First-principles data

With rev-vdW-DF2, we obtain for the band of the symmetric Hf-O stretch of O bonded to two Hf (mixed with the skeletal bend at Hf bonded to three Cl and two O; one mode per cell) at the reacting site after the step Hf-O-H* + HfCl4 → Hf-O-HfCl3* + HCl (earlier: HfCl4 binds at O-H and loses Cl as HCl, then H2O replaces the grafted group's Cl with OH, releasing HCl (three times)) on SiO2(101) (α-cristobalite, 4.9 single silanols/nm²) (lateral cell size 1.6 nm²) (remark: such values missed their lab check in r2SCAN+rVV10; the product may have lower forms; less sure, as it couples to atoms that were held) a harmonic vibrational frequency of 610 1/cm. Calculations on the band of the antisymmetric Si-Cl stretch of Cl bonded to Si (one mode per cell) at the reacting site after the step SiH2Cl2(g) → SiHCl2* + H* (at neighbouring atoms of two dimers in one row (bare Ge and bare Ge)) on bare Si(001)-2×1 (lateral cell size 2.4 nm²) with r²SCAN+rVV10 (remark: the product may have lower forms) yield a harmonic vibrational frequency of 566 1/cm. With RPBE at r²SCAN's lattice, we obtain for interstitial H in HfSiO4 (I41/amd) (charge +1, C1 symmetry, local vibrational mode: the highest of 4, mainly a stretch of O-H) (remark: rough, as the stretch pulls hard on its neighbours) a harmonic frequency of 3003 1/cm. With r²SCAN, we obtain for a defect pair of a Si-on-Ga substitution and a Si-on-Ga substitution (Si_Ga–Si_Ga) in indium gallium zinc oxide (No. 10) (Ga and Zn ordered in rows, charge +2, Ci but nearly C2h symmetry, local vibrational mode: the 3rd highest of 8) (remark: its lab check passed, but had no case like this) a harmonic frequency of 858 1/cm and a harmonic frequency with ³⁰Si replacing ²⁸Si at both Si sites of the defect of 845 1/cm. Calculations on a defect pair of a N-on-O substitution and a Ga interstitial (N_O–Ga_i) in monoclinic gallia (charge +2, at a 3-fold site of O and a 4-fold site of Ga, C1 but nearly Cs symmetry, local vibrational mode: the only one, mainly a stretch of Ga-N) with HSE06 at r²SCAN's lattice (remark: its lab check passed, but had no case like this) yield a harmonic frequency of 852 1/cm. Calculations on a defect pair of an interstitial H atom and an interstitial H atom (H_i–H_i) in cubic diamond (carbon) (charge 0, C3v symmetry, local vibrational mode: the highest of 3, shared by the defect's H and H) with r²SCAN yield a harmonic frequency of 3824 1/cm, a harmonic wavenumber with deuterium substituted for both of the defect's hydrogen atoms of 2780 1/cm and a wavenumber ν̃ in the harmonic approximation (C-13 rather than C-12 at a site 1.02 Å away from the defect's H) of 3818 1/cm. With ωB97X-D3(BJ), we obtain for gaseous BaF2 (name: barium difluoride) a harmonic wavenumber of normal mode 1 of 3 in order of increasing frequency of 94 1/cm, a harmonic wavenumber of normal mode 2 of 3 in order of increasing frequency of 424 1/cm and a harmonic wavenumber of normal mode 3 of 3 in order of increasing frequency of 447 1/cm. With RPBE at r²SCAN's lattice, we obtain for a defect pair of a N-on-O substitution and an interstitial H atom (N_O–H_i) in m-hafnium dioxide (charge +2, at a 3-fold site of O, C1 symmetry, local vibrational mode: the highest of 3, mainly a stretch of N-H) a harmonic frequency of 3343 1/cm.